Simulation summary

crystal  symmetry  case  functional  remark  result  experimental value
orthorhombic Hf3NbCN2  Imm2  (100) slab, slab thickness = 11.1 Å  DFT-r2SCAN  -  mean NN distance 2.180 Å; vertical distance between the film's topmost and bottommost nuclei 9.306 Å; minimum distance between any two atoms 2.070 Å  -
rhombohedral AgAsO3  R-3  neutral silver-on-arsenic antisite (Ag_As), 30-atom supercell, referenced to the pure elements  r²SCAN+D3(BJ)-ATM  doubtful: it includes the strain energy of another functional's geometry  energy of formation 5.93 eV  -
orthorhombic ZrSnS2Se2  Pmn2_1  -  r²SCAN+D3(BJ)  -  calculated band gap 0.00 eV  -
hexagonal Zr4C2SbS  P-6m2  neutral missing zirconium atom (v_Zr) (site 2 of 2), 32 atoms per supercell  DFT-PBEsol  -  density of states within about 0.4 eV of the Fermi energy 0.369 states/eV per atom  -
monoclinic Pb3SnS4  P2_1/m  neutral missing sulfur atom (v_S) (next to 5 Pb and 1 Sn), 32 atoms per supercell  DFT-r2SCAN  -  mean radial shift ⟨Δr⟩ of the defect's first neighbours (negative if inward) -0.129 Å; largest displacement magnitude among host-lattice atoms 0.330 Å  -
trigonal MgZn5S5Te  P3m1  neutral sulfur-on-tellurium antisite (S_Te), 48 atoms per supercell  DFT-HSE06  -  calculated largest spacing between adjacent energy levels near the Fermi level 1.615 eV; calculated energy of the lowest unoccupied state relative to the highest occupied state 1.615 eV  -
NbV3As4Te4  C2  -  DFT-HSE06  -  calculated band gap 0.00 eV  -
orthorhombic tungsten silicide  Cmcm  -  PET-OMAD-S (machine-learned potential)  -  E_f -0.22 eV per atom  WSi2 (I4/mmm): formation enthalpy = -91.8 kJ/mol, or -0.317 eV/atom
monoclinic B3NPAs  Cm  (010) slab, slab thickness = 5.9 Å  PET-MAD-S 1.6 (machine-learned potential)  -  specific surface energy 0.23 J m-2  -
Ti2NbCo3  Imma  neutral Ti-on-Nb antisite, 24-atom cell, from the pure elements  SevenNet-l3i5 (machine-learned potential)  -  energy of formation -0.60 eV  -
orthorhombic CoNiSi  Pnma  magnesium at the silicon position (Mg_Si), sublattice concentration 1/8  DFT-r2SCAN  doubtful  total spin magnetic moment of the cell 9.343 μB; largest atomic spin magnetic moment 1.160 μB  -
Cd7STe6  R3m  neutral Te vacancy (site 6 of 6), 42-atom cell, from the pure elements  DFT-r2SCAN  -  energy of formation 2.74 eV  -
tetragonal CsMg2Zn2As3  P-4m2  neutral missing arsenic atom (v_As) (4-fold site), 32 atoms per supercell  DFT-PBEsol  doubtful  total spin magnetic moment of the cell 0.333 μB; largest atomic spin magnetic moment 0.035 μB  -
hexagonal ordered K2Mg0.5Cd0.5Sn  P-6m2  -  PET-MAD-S 1.6 (machine-learned potential)  -  E_f -0.24 eV per atom  -
tetragonal CsK2OsO4  I-4m2  (100) slab, slab thickness = 16.0 Å  DFT-HSE06  -  largest atomic spin magnetic moment 0.425 μB  -
orthorhombic potassium calcium trichloride  Cmcm  bismuth at the calcium position (Bi_Ca), sublattice concentration 1/6  DFT-r2SCAN  -  total spin magnetic moment of the cell 1 μB; largest atomic spin magnetic moment 0.409 μB  -